Compound, System, Functional, Remark, "Binding energy (positive = bound) relative to interstitial F located 6.6 Å into the Si, with the Fermi level at the Si valence band maximum [eV]", Binding energy with respect to the fluorine interstitial 6.6 Å deep in the silicon (positive when bound) for a Fermi level in the middle of the silicon band gap [eV], "Binding energy E_b vs. F_i located 6.6 Å into the Si (E_F at the Si CBM, positive = bound) [eV]"
(Si2O)≡Si• + F near the interface of Hf0.5Zr0.5O2/SiO2 on Si(001), "depth 0.5 Å in the Si, lower (001) face against SiO2, interface 4", HSE06, "one site in one model; the site was built around H, so may be tight; a lower structure may be missing; not checked against measurements", 2.78, 3.59, 3.53